Computed values

Calculations on the V_{Li} (q = 0) defect (site 2 of 6) in MgLi11 [P-6m2, #187] (supercell size: 48 atoms, chemical potential limit: Li-rich) with PBE (remark: doubtful: it includes the strain energy of another functional's geometry) yield a formation energy E_f of 0.52 eV.

With SCAN, we obtain for the Mo_{Ta} (q = 0) defect in Mo2TaN3 [Pmm2, #25] (24-atom cell, μi = μi(pure element)) (remark: doubtful: it includes the strain energy of another functional's geometry) a formation energy E_f of 1.80 eV.

With MACE-MPA-0 (machine-learned potential), we obtain for a neutral Sb vacancy (site 1 of 2) in SnGeSb4Te8 [P-1] (28-atom cell, from the pure elements) a formation energy E_f of 0.39 eV.

Calculations on the V_{Ge} (q = 0) defect (site 2 of 5) in ordered Si0.5Ge2.5N4 [Pm, #6] (28-atom cell, μi = μi(pure element)) with PBEsol yield a formation energy E_f of 9.42 eV.

With revPBE+D3(BJ), we obtain for the V_{N} (q = 0) defect (site 5 of 6) in In5GaN6 [P3m1, #156] (36-atom cell, μi = μi(pure element)) (remark: doubtful: it includes the strain energy of another functional's geometry) a formation energy E_f of 1.75 eV.

With r²SCAN, we obtain for the Al_{Ca} (q = 0) defect in C15 Al2Ca (supercell size: 24 atoms, chemical potential limit: Al-rich) a formation energy E_f of 0.85 eV.

With PET-OMat-S (machine-learned potential), we obtain for a neutral Cu vacancy in chalcopyrite CuGaS2 [I-42d] (32-atom cell, from the pure elements) a formation energy E_f of 0.44 eV.

Calculations on the V_{O} (q = 0) defect (next to 3 La and 1 Y) in LuYLa2O6 [P3m1, #156] (30-atom cell, μi = μi(pure element)) with PBE yield a formation energy E_f of 6.45 eV.

Calculations on a neutral Li interstitial in InGaZnO4 [R3m] (28-atom cell, from the pure elements) with PBE (remark: doubtful: it includes the strain energy of another functional's geometry) yield a formation energy E_f of 0.15 eV.

Calculations on the V_{Mo} (q = 0) defect (site 1 of 2) in ReMo3S8 [Imm2, #44] (24-atom cell, μi = μi(pure element)) with optB88-vdW (remark: doubtful: it includes the strain energy of another functional's geometry) yield a formation energy E_f of 5.79 eV.

Calculations on the V_{Cr} (q = 0) defect in chromium gallium carbide MAX phase [P6_3/mmc, #194] (32-atom cell, μi = μi(pure element)) with PBEsol yield a formation energy E_f of 1.65 eV.

With PBEsol, we obtain for the V_{F} (q = 0) defect in AlAgRbKF6 [F-43m, #216] (40-atom cell, μi = μi(pure element)) a formation energy E_f of 5.12 eV.